First-principles data

Calculations on a Se$_{\mathrm{Sn}}^{×}$ center (next to 4 S, 1 Se and 1 Te) in monoclinic Sn$_4$S$_4$SeTe$_3$ in Cm (24-site supercell, all Δμ = 0 relative to the elemental phases) with PBEsol yield an E$_{form}$ of 1.71 eV.

With PBEsol, we obtain for an In$_{\mathrm{Al}}^{×}$ center (site 1 of 2) in monoclinic In$_2$Al$_3$P$_5$ in Cm (30-site supercell, all Δμ = 0 relative to the elemental phases) an E$_{form}$ of 0.79 eV.

Calculations on a neutral Ar interstitial in Sc3AlN4 in P-43m (32-atom cell, from the pure elements) with PBEsol yield an E$_{form}$ of 5.38 eV.

Calculations on a V$_{\mathrm{Ge}}^{×}$ center (site 1 of 2) in monoclinic SiGe$_2$N$_4$ in P2$_1$/m (28-site supercell, all Δμ = 0 relative to the elemental phases) with PBE (remark: doubtful: it includes the strain energy of another functional's geometry) yield an E$_{form}$ of 8.16 eV.

With PET-OMat-S (machine-learned potential), we obtain for a neutral In interstitial in In4Sb3As in P-43m (32-atom cell, from the pure elements) an E$_{form}$ of 1.09 eV.

With LDA, we obtain for a neutral As vacancy (site 2 of 3) in Al2AsP in P3m1 (48-atom cell, from the pure elements) (remark: doubtful) an E$_{form}$ of 3.73 eV.

With PBE, we obtain for a neutral Be vacancy in KBe2BO3F2 in R32 (36-atom cell, from the pure elements) an E$_{form}$ of 10.01 eV.

With PET-OMat-S (machine-learned potential), we obtain for a neutral Al vacancy in Ag2AlGaTe4 in I-4 (32-atom cell, from the pure elements) an E$_{form}$ of 2.59 eV.

With rev-vdW-DF2, we obtain for a V$_{\mathrm{Zr}}^{×}$ center in orthorhombic ZrTiH$_2$ in Pmmm (32-site supercell, all Δμ = 0 relative to the elemental phases) (remark: doubtful: it includes the strain energy of another functional's geometry) an E$_{form}$ of 2.04 eV.

With PBE, we obtain for a Ge$_{\mathrm{Si}}^{×}$ center (site 2 of 2) in trigonal SnSi$_2$Ge$_3$ in P3m1 (24-site supercell, all Δμ = 0 relative to the elemental phases) an E$_{form}$ of -0.13 eV.

Calculations on a V$_{\mathrm{O}}^{×}$ center (4-fold site) in tetragonal Hf$_3$TiO$_8$ in I$\bar{4}$2m (24-site supercell, all Δμ = 0 relative to the elemental phases) with PBE yield an E$_{form}$ of 5.62 eV.

Calculations on a V$_{\mathrm{O}}^{×}$ center (6-fold site) in tetragonal Rb$_2$Hf$_2$O$_5$ in P4/mmm (36-site supercell, all Δμ = 0 relative to the elemental phases) with AM05 (remark: doubtful: it includes the strain energy of another functional's geometry) yield an E$_{form}$ of 6.54 eV.

With PBE, we obtain for a V$_{\mathrm{O}}^{×}$ center (site 5 of 6) in orthorhombic Hf$_3$ZrO$_8$ in Amm2 (24-site supercell, all Δμ = 0 relative to the elemental phases) an E$_{form}$ of 6.14 eV.

With PET-MAD-S 1.6 (machine-learned potential), we obtain for a F$_{\mathrm{i}}^{×}$ center in trigonal Sc$_2$InN$_3$ in P$\bar{3}$m1 (24-site supercell, all Δμ = 0 relative to the elemental phases) an E$_{form}$ of 0.93 eV.

Calculations on a V$_{\mathrm{Al}}^{×}$ center in trigonal LaAl$_2$Pb$_2$ in P$\bar{3}$m1 (30-site supercell, all Δμ = 0 relative to the elemental phases) with PBE yield an E$_{form}$ of 0.25 eV.

With r2SCAN, we obtain for a C$_{\mathrm{i}}^{×}$ center in body-centered cubic Li (54-site supercell, all Δμ = 0 relative to the elemental phases) (remark: doubtful: it includes the strain energy of another functional's geometry) an E$_{form}$ of 1.66 eV.

Calculations on a V$_{\mathrm{Ta}}^{×}$ center in a sheet of TaS$_2$ (Ta-rich case, periodic cell with 36 atoms) with WC (remark: doubtful: it includes the strain energy of another functional's geometry) yield an E$_{form}$ of 6.09 eV.

Calculations on a V$_{\mathrm{S}}^{×}$ center (next to 1 P) in a sheet of Mn$_2$PAsS$_6$ (30-site supercell, all Δμ = 0 relative to the elemental phases) with PBE yield an E$_{form}$ of 0.73 eV.

With SevenNet-0 (machine-learned potential), we obtain for a V$_{\mathrm{Mo}}^{×}$ center in hexagonal KMo$_2$AgC$_2$ in P$\bar{6}$m2 (24-site supercell, all Δμ = 0 relative to the elemental phases) an E$_{form}$ of 2.69 eV.

With RPBE, we obtain for a V$_{\mathrm{O}}^{×}$ center (next to 1 Si) in tetragonal Zr$_2$GeSiO$_8$ in I$\bar{4}$ (24-site supercell, all Δμ = 0 relative to the elemental phases) (remark: doubtful: it includes the strain energy of another functional's geometry) an E$_{form}$ of 5.16 eV.

With PBE, we obtain for a neutral O vacancy (site 2 of 4) in NaLiI6O16 in P-4 (24-atom cell, from the pure elements) an E$_{form}$ of 1.48 eV.

With r2SCAN, we obtain for a V$_{\mathrm{C}}^{×}$ center in rock-salt HfC in Fm$\bar{3}$m (C-rich case, periodic cell with 32 atoms) an E$_{form}$ of 1.73 eV.

Calculations on a V$_{\mathrm{W}}^{×}$ center (next to 6 S) in hexagonal WSSe in P$\bar{6}$m2 (24-site supercell, all Δμ = 0 relative to the elemental phases) with LDA (remark: doubtful: it includes the strain energy of another functional's geometry) yield an E$_{form}$ of 6.46 eV.

Calculations on a Ga$_{\mathrm{As}}^{×}$ center in rhombohedral GaAlAsSb in R3m (28-site supercell, all Δμ = 0 relative to the elemental phases) with PBEsol yield an E$_{form}$ of 1.73 eV.

Calculations on a Ga$_{\mathrm{i}}^{×}$ center in trigonal InGaNAs in P3m1 (36-site supercell, all Δμ = 0 relative to the elemental phases) with PBEsol yield an E$_{form}$ of 2.03 eV.

With PET-OMat-S (machine-learned potential), we obtain for a V$_{\mathrm{Pd}}^{×}$ center in tetragonal Lu$_2$Pd$_2$Pb in P4/mbm (30-site supercell, all Δμ = 0 relative to the elemental phases) an E$_{form}$ of 1.72 eV.

With WC, we obtain for a V$_{\mathrm{Na}}^{×}$ center (site 1 of 3) in orthorhombic KNa$_5$S$_6$ in Amm2 (36-site supercell, all Δμ = 0 relative to the elemental phases) (remark: doubtful: it includes the strain energy of another functional's geometry) an E$_{form}$ of 2.41 eV.

With PW91, we obtain for a Li$_{\mathrm{i}}^{×}$ center in trigonal InAlN$_2$ in P3m1 (biaxial ε$_∥$ = +1.5%, (0001) plane in the ordered lattice's basis, cell size 36 atoms, μ$_i$ at pure-element values) (remark: doubtful: it includes the strain energy of another functional's geometry) an E$_{form}$ of 1.03 eV.

Calculations on a neutral N vacancy (next to 3 Al and 1 Ga) in In2GaAlN4 in P3m1 (32-atom cell, from the pure elements) with PBE yield an E$_{form}$ of 3.85 eV.

Calculations on an O$_{\mathrm{i}}^{×}$ center in rock-salt MgS in Fm$\bar{3}$m (Mg-rich case, periodic cell with 32 atoms) with SevenNet-0 (machine-learned potential) yield an E$_{form}$ of -0.52 eV.

Calculations on a V$_{\mathrm{Ge}}^{×}$ center in phenacite-type Ge$_3$N$_4$ (N-rich case, periodic cell with 28 atoms) with LDA (remark: doubtful: it includes the strain energy of another functional's geometry) yield an E$_{form}$ of 8.44 eV.

With WC, we obtain for a V$_{\mathrm{C}}^{×}$ center in monoclinic CaCN$_2$ in C2/m (biaxially strained by -0.5% in the (0001) plane, supercell of 32 atoms, pure-element chemical potentials) (remark: doubtful: it includes the strain energy of another functional's geometry) an E$_{form}$ of 3.00 eV.